Computed values

[PBEsol] Ru_3 cluster on the clean ZrN(100) surface, unreacted with the surface (remark: the same calculation in r2SCAN+rVV10 missed its lab check): energy of the heaped or upright form less the flat-lying form = 1.13 eV
[RPBE] Ag_5 cluster adsorbed on Ir(111), unreacted with the surface (remark: the same calculation in r2SCAN+rVV10 missed its lab check): energy of the heaped or upright form less the flat-lying form = 0.30 eV
[rev-vdW-DF2] a 2-atom Cu cluster on Si(100)-(2×1), with one Cl on each dimer atom, unreacted with the surface (remark: the same calculation in r2SCAN+rVV10 missed its lab check; an atom lies within the surface; rests on an intact structure that is metastable against reacting with the surface): energy of the heaped or upright form less the flat-lying form = 1.40 eV
[r2SCAN+rVV10] 2-atom aluminum nucleus on α-cristobalite SiO2(101) bearing 4.9 single (non-geminal) silanols per nm², unreacted with the surface (remark: this method missed its lab check): energy of the heaped or upright form less the flat-lying form = 0.11 eV
[HSE06+D3(BJ)//r2SCAN+rVV10] adsorbed Cu4 cluster on the basal plane of monolayer 1T-PtSe2, unreacted with the surface (remark: the same calculation in r2SCAN+rVV10 missed its lab check): energy of the heaped or upright form less the flat-lying form = 0.11 eV
[r2SCAN+rVV10] Au_6 cluster adsorbed on Rh(111), unreacted with the surface (remark: this method missed its lab check; a larger cell may hold a lower, longer shape; the slab's magnetism may be an artefact): energy of the heaped or upright form less the flat-lying form = 0.63 eV
[RPBE] Al_6 cluster adsorbed on Ru(0001), unreacted with the surface (remark: the same calculation in r2SCAN+rVV10 missed its lab check; a much lower form may have been missed; a larger cell may hold a lower, longer shape): energy of the heaped or upright form less the flat-lying form = 2.74 eV
[PBEsol] a 4-atom Au cluster on bare GaN(10-10), unreacted with the surface (remark: the same calculation in r2SCAN+rVV10 missed its lab check; a larger cell may hold a lower, longer shape): energy of the heaped or upright form less the flat-lying form = -0.07 eV